Computed values

formula, space group, system, theory, remark, result
Ta2O5, Pmmn, +4.5% biaxial strain in the (001) plane, r2SCAN meta-GGA, -, highest zone-center phonon frequency of the computed cell 836.4 cm-1; E(ε) − E(0) 86.67 meV atom⁻¹; half-trace of the in-plane stress tensor (compression negative) 20.59 GPa
K2CdGeS4, C2, -, SG4, -, reciprocal of the direction-averaged inverse hole effective mass 0.988 mₑ
SrSnTeO6, P312, -, HLE17, -, reciprocal of the direction-averaged inverse hole effective mass 5.154 mₑ
HfTiN, P3m1, -, DFT (PBEsol), -, volume 14 Å³/atom
TaTi2SiC4, P3m1, -, DFT-LDA, -, volume 12 Å³/atom
K2Li2Cd2Se3S, C2, on the lattice of Rb2Li2Cd2Se3S, mBEEF, -, theoretical E_g (direct) 2.254 eV
HgSnAs2, I-42d, -, DFT-LDA, -, formation energy from the elements 0.0 eV per atom
Mg2ZnO3, Immm, -, HSE06 hybrid DFT, -, theoretical E_g (direct) 3.250 eV
Au2MgSiTe4, I-4, -, PET-OMat-S (machine-learned potential), without LO-TO splitting, highest Γ-point phonon frequency 311 cm-1
GaBF4, I-42m, -, DFT (PBEsol), -, bulk modulus 22 GPa
SnSi3, Cm, -, r2SCAN meta-GGA, -, mean distance between the tin site and the 4 closest atoms 2.578 Å
Lu2BiTe, R-3m, -, rVV10+U, -, electronic DOS in a window of about ±0.2 eV centered on the Fermi energy 0.443 states/eV per atom; mean Fermi velocity ⟨v_F⟩ 5.994 10⁵ m/s
Mg2HgZn3Se6, P3m1, -, r2SCAN meta-GGA, -, volume 25 Å³/atom
Be2ZnCd3Te6, P1, -, r2SCAN meta-GGA, -, average electron effective mass 0.14 mₑ
Si3Ge2Sn, I-4m2, -2.4% uniaxial strain along [001], DFT (PBEsol), -, "E(ε) − E(0) 3.747 meV atom⁻¹; uniaxial stress (+ tensile, − compressive) -2.034 GPa"
Fr2BaPbF6, R3, -, PET-MAD-S 1.6 (machine-learned potential), -, arithmetic mean of the Voigt and Reuss shear moduli 7.56 GPa; E_VRH 21.18 GPa; highest zone-center phonon frequency of the computed cell 415.3 cm-1; Poisson's ratio (Voigt–Reuss–Hill average) 0.402; polycrystalline longitudinal sound velocity 2.722 km/s; polycrystalline shear wave velocity 1.104 km/s
NaBi2TaO6, R3, "+3% biaxial strain in the (10-10) plane, other dimensions held", HSEsol, -, theoretical bandgap 4.2 eV
LaPtAl3, I4mm, -, DFT (PBEsol), -, "lowest optical phonon frequency at Γ (imaginary shown as negative) 76.79 cm-1; ρ_ab (phonon-limited, 300 K) 25.89 μΩ-cm; phonon-induced electrical resistivity in the c direction at 300 K 34.82 μΩ-cm; dimensionless electron–phonon coupling λ_el-ph 0.458; electron MFP at 300 K 6.178 nm"
Pb4CdS4Se, R3m, -, r2SCAN meta-GGA, -, reciprocal of the direction-averaged inverse hole effective mass 0.246 mₑ
V3ReW2P6, P-31m, -, SOGGA, -, volume 13 Å³/atom
Sc2InAlN4, R3m, -, r2SCAN meta-GGA, without LO-TO splitting, highest Γ-point phonon frequency 697 cm-1
B19 TiPd, Pmma, -, r2SCAN+rVV10, -, electronic DOS in a window of about ±0.2 eV centered on the Fermi energy 1.034 states/eV per atom; mean Fermi velocity ⟨v_F⟩ 3.337 10⁵ m/s
La6IrO12, R-3, +1.6% uniaxial strain along [0001], MACE-MPA-0+D3(BJ) (machine-learned potential), -, lowest optical phonon frequency at Γ (imaginary shown as negative) 84.66 cm-1
Ca2IrRhAg, Cm, -, SCAN+rVV10, -, electronic DOS in a window of about ±0.4 eV centered on the Fermi energy 0.583 states/eV per atom; enthalpy of mixing ΔH_mix from the Immm end members Ca2Rh2Ag and Ca2Ir2Ag 16.62 meV atom⁻¹